{"compound": "BF₃ on the monoclinic HfO₂(1̄11) facet, hydroxylated with 2.3 terminal and 2.3 bridging OH per nm² and carrying 2.3 H₂O per nm²", "system": "molecular adsorption, coverage 0.76 nm⁻²", "method": "r2SCAN+rVV10", "remark": "a bond of the surface opens", "shortest bond length between an F atom of the adsorbate and an Hf atom of the surface [Å]": 2.20, "shortest bond length between an B atom of the adsorbate and an O atom of the surface [Å]": 1.40, "min. d(H···F), H-bond with surface O-H as the donor [Å]": 1.57, "largest change in B-F bond length on adsorption [Å]": 0.204}